Calculated properties

At the r²SCAN+rVV10 level, a surface Ru atom (bonded to 9 Ru, and to S of the adsorbate; 0.1 Å above the adsorbate-free surface's top heavy atom; one of 2 alike) beside intact adsorbed EtSH on pristine Ru(0001) (adsorbed at a surface density of 0.99 × 10¹⁴ per cm²) (remark: at best metastable, as a reacted form is lower) shows a shortest Ru-Ru bond distance of 2.62 Å, a longest Ru-Ru bond distance of 2.76 Å and a Ru–S bond length to the adsorbate of 2.31 Å.